| Crystal | Method | Base-10 logarithm of the per-site forward rate constant in s⁻¹ at 200 °C and unit coverages | Base-10 logarithm of the per-site forward rate constant in s⁻¹ at 300 °C and unit coverages | Base-10 logarithm of the per-site forward rate constant in s⁻¹ at 400 °C and unit coverages | log10 of the reverse rate coefficient in s⁻¹ per surface site at 300 °C, for unit coverages of the reacting species |
|---|---|---|---|---|---|
| step in which adsorbed MoOCl$_{3}$ and adsorbed Si react to give adsorbed MoOCl$_{2}$ and adsorbed SiCl on Mo(110) | harmonic transition-state theory on RPBE//rev-vdW-DF2 | 1.5 | 3.5 | 4.9 | 2.2 |